| Formula | Symmetry | Case | Theory | Result |
|---|---|---|---|---|
| ferroelectric LiTaO$_{3}$ | - | platinum substitutional on tantalum (Pt$_{Ta}$) | DFT (r2SCAN) | Bader charge of the Pt atom in charge state +3 2.17 e; Bader charge of the Pt atom in charge state +2 2.13 e; Bader charge of the Pt atom in charge state +1 2.03 e; Bader charge of the Pt atom in charge state 0 1.90 e; Bader charge of the Pt atom in charge state -1 1.72 e; Bader charge of the Pt atom in charge state -2 1.43 e |
| 2H-MoSe2 | P63/mmc | Pt on Mo's site | r2SCAN+rVV10 | Bader charge of the Pt atom in charge state +1 -0.08 e; Bader charge of the Pt atom in charge state -1 -0.07 e; Bader charge of the Pt atom in charge state -2 -0.07 e |